formula; space group; system; functional; remark; direction-averaged residual resistivity per atomic percent in the dilute limit [μΩ cm per at.%]; a-axis residual resistivity per atomic percent in the dilute limit [μΩ cm per at.%]; Δρ0,b/c in the dilute limit [μΩ cm per at.%]; c-axis residual resistivity per atomic percent in the dilute limit [μΩ cm per at.%]
ZrSi2; Cmcm; Cl on Si's site, the 4c Si site whose nearest neighbor is Si at 2.60 Å; r²SCAN + defect scattering theory; not checked against measurements; 51.5; 23.5; 117; 14.6